## H-terminated Si(111) with one H per top-layer Si atom, etch step (*Si)SiH3 + H(g) → *Si• + SiH4(g) (H• breaking the last Si-Si back bond; once the site has reacted with 2 H2), in-plane supercell area: 1.15 nm2
rev-vdW-DF2//r²SCAN+rVV10 results
remark: not checked against measurements; its electronic state is in doubt
reaction energy before product desorption, relative to the separated reactants: -2.05 eV
ΔE_des of the gaseous product: 0.24 eV

## silicon dangling bond with two Si neighbors and one O neighbor, near the interface of a HfO2/SiO2 bilayer on Si(001), 0.6 Å into the Si from interface 1, the upper (001) face of Si against SiO2, total charge 0, reaction: Si• + HCl → Si-Cl + H
r²SCAN+rVV10 results
remark: one path at one site in one model; the released atom ends up bonded, not free; not checked against measurements
forward reaction barrier: 0.45 eV